{"compound": "gas-phase dissociative ionization e⁻ + CNMe → CN + CH3⁺ + 2 e⁻", "system": "parent molecule: methyl isocyanide", "method": "CCSD(T)//ωB97X-D3(BJ)", "thermochemical threshold energy at 0 K [eV]": 13.97}
{"compound": "gas-phase dissociative electron attachment e⁻ + RhMeCl → RhMe + Cl⁻", "method": "B2GP-PLYP-D3(BJ)//ωB97X-D3(BJ)", "remark": "not checked against measurements; a ground state's spin is unsure", "thermochemical threshold energy at 0 K [eV]": -0.22}
{"compound": "gas-phase electron-impact dissociative ionization e + RhF2(NH2) → RhF(NH2)⁺ + F + 2e", "method": "PBE0-D3(BJ)//ωB97X-D3(BJ)", "remark": "not checked against measurements; a ground state's spin is unsure", "thermochemical threshold energy at 0 K [eV]": 12.46}
{"compound": "CO⁺ + W(CO)(NH3) + 2e⁻ fragmentation channel of gas-phase W(CO)2(NH3) under electron impact", "method": "r2SCAN-D4//ωB97X-D3(BJ)", "remark": "not checked against measurements", "thermochemical threshold energy at 0 K [eV]": 16.69}
{"compound": "gas-phase dissociative ionization e⁻ + Si(nBu)Cl3 → Si(nBu)Cl2⁺ + Cl + 2 e⁻", "method": "r2SCAN-D4//ωB97X-D3(BJ)", "remark": "not checked against measurements", "thermochemical threshold energy at 0 K [eV]": 11.48}
{"compound": "gas-phase dissociative electron attachment e⁻ + SiH2(SMe2) → SiH(SMe2)⁻ + H", "method": "B2GP-PLYP-D3(BJ)//ωB97X-D3(BJ)", "remark": "not checked against measurements", "thermochemical threshold energy at 0 K [eV]": 2.71}
{"compound": "the gas-phase ion-pair formation e⁻ + GeCl4(NHMe2) → GeCl4⁻ + HNMe2⁺ + e⁻", "method": "r2SCAN-D4//ωB97X-D3(BJ)", "remark": "not checked against measurements", "thermochemical threshold energy at 0 K [eV]": 6.22}
{"compound": "dissociative electron attachment to gas-phase ZnCl2(C2H4) producing ZnCl2⁻ and C2H4", "method": "r2SCAN-D4//ωB97X-D3(BJ)", "remark": "not checked against measurements", "thermochemical threshold energy at 0 K [eV]": -0.84}
{"compound": "gas-phase ion-pair formation e⁻ + SbMe2(NHMe) → SbMe2⁻ + NHMe⁺ (rearranged) + e⁻", "method": "CCSD(T)//ωB97X-D3(BJ)", "remark": "not checked against measurements", "thermochemical threshold energy at 0 K [eV]": 7.60}
{"compound": "the gas-phase ion-pair formation e⁻ + SiH(NCO) → Si(NCO)⁺ + H⁻ + e⁻", "method": "B2GP-PLYP-D3(BJ)//ωB97X-D3(BJ)", "remark": "not checked against measurements", "thermochemical threshold energy at 0 K [eV]": 9.38}
{"compound": "the gas-phase dissociative electron attachment e⁻ + SbOCl → SbO + Cl⁻", "method": "ωB97M-V//ωB97X-D3(BJ)", "remark": "not checked against measurements", "thermochemical threshold energy at 0 K [eV]": -0.19}
{"compound": "the gas-phase ion-pair formation e⁻ + PMe2(SMe) → PMe2⁺ + SMe⁻ + e⁻", "method": "r2SCAN-D4//ωB97X-D3(BJ)", "remark": "not checked against measurements", "thermochemical threshold energy at 0 K [eV]": 9.05}